Simulation summary

rankinite (Ca3Si2O7) was studied in DFT (r2SCAN) (remark: without LO-TO splitting), where its highest zone-center phonon frequency equals 1050 cm⁻¹.
MgNiSiO4 olivine was studied in r2SCAN+U (remark: without LO-TO splitting), where its highest zone-center phonon frequency equals 981 cm⁻¹.
Within DFT (r2SCAN), Mn2CoGa (Imm2) (remark: without LO-TO splitting) is found to have a highest zone-center phonon frequency of 277 cm⁻¹.
Within r2SCAN+rVV10, Y4SnTe4 (C2/m) (remark: without LO-TO splitting) is found to have a highest zone-center phonon frequency of 183 cm⁻¹.
HoGaO3 (Pnma) was studied in DFT (r2SCAN) (remark: without LO-TO splitting), where its highest zone-center phonon frequency equals 680 cm⁻¹.
Sm3Ga5O12 garnet was studied in DFT (r2SCAN) (remark: without LO-TO splitting), where its highest zone-center phonon frequency equals 729 cm⁻¹.
BaSr2RuO5 (Immm) was studied in DFT (r2SCAN) (remark: has imaginary modes; without LO-TO splitting), where its highest zone-center phonon frequency equals 649 cm⁻¹.
Sr4TeSe3 (P2/c) was studied in r2SCAN+rVV10 (remark: without LO-TO splitting), where its highest zone-center phonon frequency equals 167 cm⁻¹.
BaLaAuTeSe2 (Cmcm) was studied in r2SCAN+rVV10 (remark: without LO-TO splitting), where its highest zone-center phonon frequency equals 167 cm⁻¹.
Within DFT (r2SCAN), Sr2Ca(BO3)2 (C2/m) (remark: without LO-TO splitting) is found to have a highest zone-center phonon frequency of 1264 cm⁻¹.
Ba2YMoO6 (C2/m) was studied in r2SCAN+U (remark: without LO-TO splitting), where its highest zone-center phonon frequency equals 798 cm⁻¹.
BaCuFeF7 (Cc) was studied in r2SCAN+U (remark: without LO-TO splitting), where its highest zone-center phonon frequency equals 560 cm⁻¹.
Within r2SCAN+rVV10, SeF (P1) (remark: has imaginary modes; without LO-TO splitting) is found to have a highest zone-center phonon frequency of 644 cm⁻¹.
Within DFT (r2SCAN), La2CuZnAs2O2 (P-4m2) (remark: without LO-TO splitting) is found to have a highest zone-center phonon frequency of 441 cm⁻¹.
Li3Sr2C6O6N6F (P63/m) was studied in DFT (r2SCAN) (remark: without LO-TO splitting), where its highest zone-center phonon frequency equals 1588 cm⁻¹.
Within r2SCAN+U, MgMn2Ge4O12 (C2) (remark: without LO-TO splitting) is found to have a highest zone-center phonon frequency of 925 cm⁻¹.